First-principles data

Compound & Symmetry & System & Theory & Remark & Result \\
\hline
NbV2Zn3 & C2/m & on the lattice of NbV2Al3 & r2SCAN & without LO-TO splitting & highest zone-center phonon frequency 256 cm⁻¹ \\
tetragonal MgSeO$_4$ (magnesium selenate) & I-4 & - & PBEsol & - & static dielectric constant 4 \\
rhombohedral SnZnS$_2$ & R-3m & - & PBEsol & - & formation energy -0.5 eV per atom \\
orthorhombic RuW$_2$C$_2$N & Amm2 & - & HISS & - & calculated band gap 0.0 eV \\
MgHfAgZn & F-43m & - & HSE06 & - & lowest optical phonon at the zone centre (negative if imaginary) 114.9 cm⁻¹ \\
orthorhombic CaAu$_2$GeS$_4$ & I222 & - & GW (G0W0 from HSE06) & - & calculated smallest direct gap 3.047 eV \\
LaGdCo6B4 & P6/mmm & - & HSE06 & - & calculated band gap 0.0 eV \\
antiperovskite La$_3$CSn & - & - & MS1 & - & density of states within about 0.2 eV of the Fermi level 0.474 states/eV per atom \\